DFT results

| Compound | Symmetry | Method | Remark | Result |
|---|---|---|---|---|
| triclinic C16H26Cu2N4O12 | #2 | HSE06 | - | theoretical minimum vertical gap between the valence and conduction bands 3.58 eV |
| orthorhombic Ga3ZnSc2 | #69 | r²SCAN | - | avg. Im ε_inter for λ from 800 to 2500 nm 22 |
| rhombohedral SnTi4C2 | #166 | r²SCAN | - | normalized volume derivative of the magnetic moment, (V/M)(dM/dV) 5.72; hydrostatic bulk modulus 142 GPa |
| Ca2GdO3 | P-3m1 | r²SCAN | metallic, and in good metals electrons carry most of the heat | ratio of bulk modulus to shear modulus 1.55; longitudinal sound velocity v_L 6.51 km/s; sound velocity v_T (shear mode) 3.83 km/s; average elastic wave velocity v_m 4.25 km/s; T_Debye 525 K; minimum lattice thermal conductivity κ_min 1.4 W m-1 K-1 |
| cubic BiK3S3 | #198 | r2SCAN+rVV10 | - | zz component of the Bi electric-field-gradient tensor in its principal axis system -34.3 ×10²¹ V/m²; EFG asymmetry (Bi) 0.00; Bi quadrupolar coupling magnitude 350 MHz; highest pure quadrupole resonance frequency of bismuth 58.3 MHz; zz component of the S electric-field-gradient tensor in its principal axis system 13.4 ×10²¹ V/m²; EFG asymmetry (S) 0.16 |
| tetragonal Au2CuPd | #123 | r²SCAN | - | colour parameter L* 83; a* (CIELAB colour) 1; CIE 1976 b* coordinate 8; CIELAB chroma C* 8 |
| monoclinic InCs6As3 | #11 | r2SCAN+rVV10 | - | zz component of the In electric-field-gradient tensor in its principal axis system 23.9 ×10²¹ V/m²; EFG asymmetry (In) 0.11; In quadrupolar coupling magnitude 445 MHz; highest pure quadrupole resonance frequency of indium 74.2 MHz |
| rhombohedral Al2Pt7CaSr2 | #166 | r²SCAN | - | avg. Im ε_inter for λ from 800 to 2500 nm 46 |